DFT results

formula & symmetry & system & theory & remark & O vacancy migration barrier along the lowest-energy path [eV] \\
\hline
alpha-CoV2O6 & - & - & r2SCAN (on a learned potential's structures, which DFT didn't relax again where its forces were small, with any size correction from that potential's own relaxations) & - & 1.39 \\
Gd3InO6 & Ia-3 & ion: O, by: vacancy, directions: 1 & r2SCAN (on a learned potential's structures, which DFT didn't relax again where its forces were small, with any size correction from that potential's own relaxations) & here with no correction for the supercell's size & 0.83 \\
Sr4SnO6 & R-3c & - & r2SCAN (on a learned potential's structures, which DFT didn't relax again where its forces were small, with any size correction from that potential's own relaxations) & - & 0.69 \\
BaTa2O6 & Pbam & - & r2SCAN (on a learned potential's structures, which DFT didn't relax again where its forces were small, with any size correction from that potential's own relaxations) & here with no correction for the supercell's size & 0.77 \\
Sr4CoO6 & R-3c & - & r2SCAN (on a learned potential's structures, which DFT didn't relax again where its forces were small, with any size correction from that potential's own relaxations) & here with no correction for the supercell's size & 0.79 \\
GdAlO3 perovskite & - & - & r2SCAN (on a learned potential's structures, which DFT didn't relax again where its forces were small, with any size correction from that potential's own relaxations) & here with no correction for the supercell's size & 0.59 \\
Ba2ZrO3 & Immm & ion: O, by: vacancy, directions: 1 & r2SCAN+rVV10 (on a learned potential's structures, which DFT didn't relax again where its forces were small, with any size correction from that potential's own relaxations) & - & 1.30 \\
V4O7 & P-1 & - & r2SCAN+U (on a learned potential's structures, which DFT didn't relax again where its forces were small, with any size correction from that potential's own relaxations) & here with no correction for the supercell's size & 1.20 \\
CaTaO2N & Pmc21 & - & r2SCAN (on a learned potential's structures, which DFT didn't relax again where its forces were small, with any size correction from that potential's own relaxations) & - & 0.52 \\
double perovskite La2MgSnO6 & - & ion: O, by: vacancy, directions: 1 & r2SCAN (on a learned potential's structures, which DFT didn't relax again where its forces were small, with any size correction from that potential's own relaxations) & - & 0.94 \\
GdBO3 & C2/c & - & r2SCAN (on a learned potential's structures, which DFT didn't relax again where its forces were small, with any size correction from that potential's own relaxations) & - & 2.03 \\
Sr4CoTaO8 & Cmmm & - & r2SCAN (on a learned potential's structures, which DFT didn't relax again where its forces were small, with any size correction from that potential's own relaxations) & - & 1.52 \\